Computed values

When an O atom (bonded to 2 In and 1 Ga; 2.85 Å from the defect) at an O vacancy with one H 4.0 Å away (charge -1; as H on metal; the missing O was bonded to 4 In; the metals nearest to the vacant site are In at 1.7 Å, In at 1.9 Å, In at 2.0 Å, Zn at 3.7 Å and Ga at 3.8 Å) in a-InGaZnO (In:Ga:Zn = 4:1:1) is calculated with r²SCAN (remark: not checked against measurements; a learned potential made the glass; metals trap two of the electrons, and in HSE06 such forms are almost never as stable as charge +1; without the cell's charged background, about 0.2 eV higher per unit of positive charge; with the core hole its sign may differ), the initial-state O 1s binding-energy shift (relative to its element's mean in the defect-free film) is 0.30 eV and the initial-state O 1s binding-energy shift (relative to the same atom without the defect) is 0.07 eV.
We ran r²SCAN on an O atom (bonded to 1 In, 1 Ga and 1 Zn; to 2 In and 1 Ga without the defect; 3.21 Å from the defect) at interstitial H (charge -1; as a hydroxyl; nearest metals Zn at 2.4 Å, In at 2.7 Å, In at 2.8 Å, In at 2.8 Å and Ga at 3.4 Å) in amorphous In-Ga-Zn oxide (In:Ga:Zn = 4:2:3) (remark: not checked against measurements; a learned potential made the glass; it may ionize in a larger cell; metals trap two of the electrons, and in HSE06 such forms are almost never as stable as charge +1; includes a lasting rearrangement of the glass; without the cell's charged background, about 0.2 eV higher per unit of positive charge; with the core hole its sign may differ) and found that its initial-state O 1s binding-energy shift (relative to its element's mean in the defect-free film) is 0.04 eV and its initial-state O 1s binding-energy shift (relative to the same atom without the defect) is 0.24 eV.
When an O atom (bonded to 2 In and 2 Zn; 3.12 Å from the defect) at an O vacancy holding one H (charge -1; as H on metal; the missing O was bonded to 1 In and 3 Zn; nearest metals Zn at 1.8 Å, Zn at 2.0 Å, Zn at 2.2 Å, In at 2.7 Å and Zn at 3.0 Å) in amorphous oxide of In and Zn in the atomic ratio 1:5 is calculated with r²SCAN (remark: not checked against measurements; a learned potential made the glass; it may ionize in a larger cell; metals trap two of the electrons, and in HSE06 such forms are almost never as stable as charge +1; includes a lasting rearrangement of the glass; without the cell's charged background, about 0.2 eV higher per unit of positive charge; with the core hole its sign may differ), the initial-state O 1s binding-energy shift (relative to its element's mean in the defect-free film) is 0.41 eV and the initial-state O 1s binding-energy shift (relative to the same atom without the defect) is 0.13 eV.
We ran r²SCAN on an O atom (bonded to 2 In and 2 Zn; 2.17 Å from the defect) at an O vacancy holding two H (charge +2; as one H on metal and a hydroxyl; the missing O was bonded to 4 In; nearest metals In at 2.2 Å, In at 2.2 Å, In at 2.5 Å, Zn at 3.0 Å and In at 3.1 Å) in a-InGaZnO (In:Ga:Zn = 2:1:3) (remark: not checked against measurements; a learned potential made the glass; includes a lasting rearrangement of the glass; without the cell's charged background, about 0.2 eV higher per unit of positive charge; with the core hole its sign may differ) and found that its initial-state O 1s binding-energy shift (relative to its element's mean in the defect-free film) is 0.04 eV and its initial-state O 1s binding-energy shift (relative to the same atom without the defect) is 0.32 eV.
We ran r²SCAN on an O atom (bonded to 2 In and 1 Ga; 3.66 Å from the defect) at an O vacancy (charge 0; the missing O was bonded to 2 In and 2 Ga; nearest metals In at 1.9 Å, Ga at 1.9 Å, Ga at 2.4 Å, In at 2.4 Å and In at 3.6 Å) in a-InGaZnO (In:Ga:Zn = 2:3:1) (remark: not checked against measurements; a learned potential made the glass; with the core hole its sign may differ) and found that its initial-state O 1s binding-energy shift (relative to its element's mean in the defect-free film) is -0.18 eV and its initial-state O 1s binding-energy shift (relative to the same atom without the defect) is -0.17 eV.
When an O atom (bonded to 2 In and 2 Ga; 3.50 Å from the defect) at an O vacancy (charge +2; the missing O was bonded to 2 In and 2 Ga; nearest metals In at 1.8 Å, Ga at 2.1 Å, In at 2.2 Å, Ga at 2.6 Å and Ga at 3.4 Å) in amorphous oxide of In and Ga in the atomic ratio 2:1 is calculated with r²SCAN (remark: not checked against measurements; a learned potential made the glass; includes a lasting rearrangement of the glass; without the cell's charged background, about 0.2 eV higher per unit of positive charge; with the core hole its sign may differ), the initial-state O 1s binding-energy shift (relative to its element's mean in the defect-free film) is 0.47 eV and the initial-state O 1s binding-energy shift (relative to the same atom without the defect) is 0.26 eV.
When an O atom (bonded to 2 Ga and 1 Zn; 2.34 Å from the defect) at interstitial H (charge -1; as a hydroxyl; nearest metals Ga at 2.4 Å, Ga at 2.6 Å, Ga at 2.9 Å, Zn at 3.0 Å and Ga at 3.1 Å) in amorphous oxide of Ga and Zn in the atomic ratio 2:1 is calculated with r²SCAN (remark: not checked against measurements; a learned potential made the glass; metals trap two of the electrons; without the cell's charged background, about 0.2 eV higher per unit of positive charge; with the core hole its sign may differ), the initial-state O 1s binding-energy shift (relative to its element's mean in the defect-free film) is -0.08 eV and the initial-state O 1s binding-energy shift (relative to the same atom without the defect) is -0.65 eV.
When an O atom (bonded to 3 In and 1 Ga; 3.86 Å from the defect) at interstitial H (charge +1; as a hydroxyl; nearest metals Zn at 2.4 Å, Ga at 2.5 Å, In at 2.7 Å, Zn at 2.8 Å and Zn at 2.9 Å) in amorphous In-Ga-Zn oxide (In:Ga:Zn = 1:2:1) is calculated with r²SCAN (remark: not checked against measurements; a learned potential made the glass; without the cell's charged background, about 0.2 eV higher per unit of positive charge; with the core hole its sign may differ), the initial-state O 1s binding-energy shift (relative to its element's mean in the defect-free film) is 0.22 eV and the initial-state O 1s binding-energy shift (relative to the same atom without the defect) is 0.02 eV.
When an O atom (bonded to 3 In; 2.64 Å from the defect) at interstitial H (charge -1; as H on metal; nearest metals Zn at 1.6 Å, In at 1.9 Å, In at 2.8 Å, Ga at 3.1 Å and In at 3.4 Å) in a-InGaZnO (In:Ga:Zn = 3:2:1) is calculated with r²SCAN (remark: not checked against measurements; a learned potential made the glass; usually not the lowest form at this charge; includes a lasting rearrangement of the glass; without the cell's charged background, about 0.2 eV higher per unit of positive charge; with the core hole its sign may differ), the initial-state O 1s binding-energy shift (relative to its element's mean in the defect-free film) is -0.46 eV and the initial-state O 1s binding-energy shift (relative to the same atom without the defect) is -0.09 eV.
We ran r²SCAN on an O atom (bonded to 3 In; 3.25 Å from the defect) at an O vacancy with one H 2.9 Å away (charge -1; as H on metal; the missing O was bonded to 2 Ga and 1 Zn; the metals nearest to the vacant site are In at 2.1 Å, In at 2.1 Å, Zn at 2.2 Å, Zn at 3.3 Å and Ga at 3.4 Å) in a-InGaZnO (In:Ga:Zn = 2:1:2) (remark: not checked against measurements; a learned potential made the glass; it may ionize in a larger cell; metals trap two of the electrons, and in HSE06 such forms are almost never as stable as charge +1; includes a lasting rearrangement of the glass; without the cell's charged background, about 0.2 eV higher per unit of positive charge; with the core hole its sign may differ) and found that its initial-state O 1s binding-energy shift (relative to its element's mean in the defect-free film) is -0.27 eV and its initial-state O 1s binding-energy shift (relative to the same atom without the defect) is 0.23 eV.
We ran r²SCAN on an O atom (bonded to 3 In and 1 Ga; 3.79 Å from the defect) at two interstitial H from a split H2 (charge 0; as one H on metal and a hydroxyl; the metals nearest to either H are In at 1.9 Å, In at 2.0 Å, In at 2.5 Å, In at 2.6 Å and In at 2.7 Å) in a-InGaZnO (In:Ga:Zn = 10:1:1) (remark: not checked against measurements; a learned potential made the glass; with the core hole its sign may differ) and found that its initial-state O 1s binding-energy shift (relative to its element's mean in the defect-free film) is 0.29 eV and its initial-state O 1s binding-energy shift (relative to the same atom without the defect) is -0.01 eV.
We ran r²SCAN on an O atom (bonded to 4 In; 3.99 Å from the defect) at interstitial H (charge -1; as H on metal; nearest metals In at 1.9 Å, In at 2.0 Å, In at 2.8 Å, Zn at 3.0 Å and In at 3.2 Å) in amorphous oxide of In and Zn in the atomic ratio 5:1 (remark: not checked against measurements; a learned potential made the glass; usually not the lowest form at this charge; includes a lasting rearrangement of the glass; without the cell's charged background, about 0.2 eV higher per unit of positive charge; with the core hole its sign may differ) and found that its initial-state O 1s binding-energy shift (relative to its element's mean in the defect-free film) is -0.39 eV and its initial-state O 1s binding-energy shift (relative to the same atom without the defect) is -0.23 eV.
When an O atom (bonded to 3 Ga; 3.40 Å from the defect) at an O vacancy holding two H (charge +2; as one H on metal and a hydroxyl; the missing O was bonded to 3 Ga; nearest metals Ga at 1.9 Å, Ga at 2.0 Å, Ga at 2.4 Å, In at 3.3 Å and Ga at 3.3 Å) in amorphous In-Ga oxide (In:Ga = 1:1) is calculated with r²SCAN (remark: not checked against measurements; a learned potential made the glass; without the cell's charged background, about 0.2 eV higher per unit of positive charge; with the core hole its sign may differ), the initial-state O 1s binding-energy shift (relative to its element's mean in the defect-free film) is 0.27 eV and the initial-state O 1s binding-energy shift (relative to the same atom without the defect) is 0.07 eV.
We ran r²SCAN on an O atom (bonded to 1 In and 2 Ga; 2.91 Å from the defect) at an O vacancy (charge +2; the missing O was bonded to 2 Ga; nearest metals Ga at 1.9 Å, Ga at 2.7 Å, Ga at 2.8 Å, In at 2.8 Å and Ga at 3.1 Å) in amorphous oxide of In and Ga in the atomic ratio 1:2 (remark: not checked against measurements; a learned potential made the glass; without the cell's charged background, about 0.2 eV higher per unit of positive charge; with the core hole its sign may differ) and found that its initial-state O 1s binding-energy shift (relative to its element's mean in the defect-free film) is 0.13 eV and its initial-state O 1s binding-energy shift (relative to the same atom without the defect) is 0.12 eV.
When an O atom (bonded to 2 In and 1 Ga; 3.05 Å from the defect) at an O vacancy (charge 0; the missing O was bonded to 2 In, 1 Ga and 1 Zn; nearest metals In at 1.8 Å, Zn at 1.9 Å, In at 2.3 Å, Zn at 3.2 Å and Ga at 3.2 Å) in amorphous In-Ga-Zn oxide (In:Ga:Zn = 1:3:2) is calculated with r²SCAN (remark: not checked against measurements; a learned potential made the glass; includes a lasting rearrangement of the glass; with the core hole its sign may differ), the initial-state O 1s binding-energy shift (relative to its element's mean in the defect-free film) is 0.08 eV and the initial-state O 1s binding-energy shift (relative to the same atom without the defect) is 0.06 eV.
We ran r²SCAN on an O atom (bonded to 1 Ga and 2 Zn; 2.98 Å from the defect) at an O vacancy (charge 0; the missing O was bonded to 1 Ga and 2 Zn; nearest metals Zn at 1.6 Å, Zn at 1.6 Å, Ga at 1.6 Å, Zn at 3.2 Å and Zn at 3.4 Å) in amorphous oxide of Ga and Zn in the atomic ratio 1:5 (remark: not checked against measurements; a learned potential made the glass; with the core hole its sign may differ) and found that its initial-state O 1s binding-energy shift (relative to its element's mean in the defect-free film) is -0.40 eV and its initial-state O 1s binding-energy shift (relative to the same atom without the defect) is 0.06 eV.
When an O atom (bonded to 3 In and 1 Ga; 2.84 Å from the defect) at an O vacancy (charge +2; the missing O was bonded to 3 In; nearest metals In at 2.5 Å, In at 2.6 Å, In at 2.9 Å, Ga at 3.1 Å and In at 3.2 Å) in amorphous In-Ga oxide (In:Ga = 3:1) is calculated with r²SCAN (remark: not checked against measurements; a learned potential made the glass; includes a lasting rearrangement of the glass; without the cell's charged background, about 0.2 eV higher per unit of positive charge; with the core hole its sign may differ), the initial-state O 1s binding-energy shift (relative to its element's mean in the defect-free film) is 0.77 eV and the initial-state O 1s binding-energy shift (relative to the same atom without the defect) is 0.13 eV.
When an O atom (bonded to 3 Ga; 3.04 Å from the defect) at an O vacancy with one H 3.9 Å away (charge -1; as H on metal; the missing O was bonded to 2 In and 1 Ga; the metals nearest to the vacant site are In at 1.6 Å, In at 2.0 Å, In at 2.9 Å, In at 3.5 Å and Ga at 3.5 Å) in amorphous InGaZnO4 of low density (5.24 g/cm³) is calculated with r²SCAN (remark: not checked against measurements; a learned potential made the glass; metals trap two of the electrons, and in HSE06 such forms are almost never as stable as charge +1; without the cell's charged background, about 0.2 eV higher per unit of positive charge; with the core hole its sign may differ), the initial-state O 1s binding-energy shift (relative to its element's mean in the defect-free film) is 0.77 eV and the initial-state O 1s binding-energy shift (relative to the same atom without the defect) is 0.14 eV.
When an O atom (bonded to 3 Zn; 3.92 Å from the defect) at interstitial H (charge -1; as a hydroxyl; nearest metals Zn at 2.4 Å, Ga at 2.6 Å, Zn at 2.6 Å, Ga at 2.7 Å and Zn at 2.8 Å) in amorphous In-Ga-Zn oxide (In:Ga:Zn = 1:1:4) is calculated with r²SCAN (remark: not checked against measurements; a learned potential made the glass; the structure isn't a minimum in HSE06; it may ionize in a larger cell; metals trap two of the electrons, and in HSE06 such forms are almost never as stable as charge +1; includes a lasting rearrangement of the glass; without the cell's charged background, about 0.2 eV higher per unit of positive charge; with the core hole its sign may differ), the initial-state O 1s binding-energy shift (relative to its element's mean in the defect-free film) is -0.42 eV and the initial-state O 1s binding-energy shift (relative to the same atom without the defect) is 0.03 eV.
When an O atom (bonded to 3 Ga; 2.90 Å from the defect) at an O vacancy (charge +2; the missing O was bonded to 2 Ga and 1 Zn; nearest metals Zn at 2.0 Å, Ga at 2.2 Å, Ga at 2.9 Å, Zn at 3.3 Å and Ga at 3.5 Å) in amorphous oxide of Ga and Zn in the atomic ratio 1:1 is calculated with r²SCAN (remark: not checked against measurements; a learned potential made the glass; without the cell's charged background, about 0.2 eV higher per unit of positive charge; with the core hole its sign may differ), the initial-state O 1s binding-energy shift (relative to its element's mean in the defect-free film) is 0.89 eV and the initial-state O 1s binding-energy shift (relative to the same atom without the defect) is 0.26 eV.
When an O atom (bonded to 1 In and 2 Ga; 3.75 Å from the defect) at an O vacancy with one H 3.0 Å away (charge -1; as H on metal; the missing O was bonded to 3 Ga; the metals nearest to the vacant site are Ga at 1.4 Å, Ga at 1.7 Å, Ga at 2.2 Å, Ga at 3.5 Å and Ga at 3.5 Å) in amorphous In-Ga oxide (In:Ga = 1:5) is calculated with r²SCAN (remark: not checked against measurements; a learned potential made the glass; metals trap two of the electrons, and in HSE06 such forms are almost never as stable as charge +1; includes a lasting rearrangement of the glass; without the cell's charged background, about 0.2 eV higher per unit of positive charge; with the core hole its sign may differ), the initial-state O 1s binding-energy shift (relative to its element's mean in the defect-free film) is 0.45 eV and the initial-state O 1s binding-energy shift (relative to the same atom without the defect) is 0.49 eV.
When an O atom (bonded to 3 Ga; 2.77 Å from the defect) at an O vacancy holding one H (charge +1; as H on metal; the missing O was bonded to 3 Ga; nearest metals Ga at 2.0 Å, Ga at 2.0 Å, Ga at 2.2 Å, Ga at 3.1 Å and Ga at 3.3 Å) in amorphous Ga2O3 is calculated with r²SCAN (remark: not checked against measurements; a learned potential made the glass; without the cell's charged background, about 0.2 eV higher per unit of positive charge; with the core hole its sign may differ), the initial-state O 1s binding-energy shift (relative to its element's mean in the defect-free film) is 0.44 eV and the initial-state O 1s binding-energy shift (relative to the same atom without the defect) is 0.04 eV.
We ran r²SCAN on an O atom (bonded to 2 In and 2 Zn; 2.65 Å from the defect) at an O vacancy with two H 4.3 Å away (charge 0; as two H on metals; the missing O was bonded to 4 In; the metals nearest to the vacant site are In at 2.2 Å, In at 2.7 Å, In at 2.7 Å, In at 2.9 Å and Zn at 3.0 Å) in amorphous In-Zn oxide (In:Zn = 1:2) (remark: not checked against measurements; a learned potential made the glass; includes a lasting rearrangement of the glass; with the core hole its sign may differ) and found that its initial-state O 1s binding-energy shift (relative to its element's mean in the defect-free film) is -0.04 eV and its initial-state O 1s binding-energy shift (relative to the same atom without the defect) is 0.10 eV.
We ran r²SCAN on interstitial H (charge +1) in a-InGaZnO (In:Ga:Zn = 5:1:3) (remark: not checked against measurements; a learned potential made the glass; without the cell's charged background, about 0.2 eV higher per unit of positive charge; with the core hole its sign may differ; some sites aren't minima in HSE06; some sites include a lasting rearrangement of the glass) and found that its initial-state O 1s binding-energy shift (averaged over the O other than a hydroxyl's within 4 Å of the defect, relative to the same atoms without it, mean over 25 sites) is 0.07 eV, its initial-state O 1s binding-energy shift (averaged over the O other than a hydroxyl's within 4 Å of the defect, relative to the same atoms without it, lowest of 25 sites) is -0.13 eV and its initial-state O 1s binding-energy shift (averaged over the O other than a hydroxyl's within 4 Å of the defect, relative to the same atoms without it, highest of 25 sites) is 0.16 eV.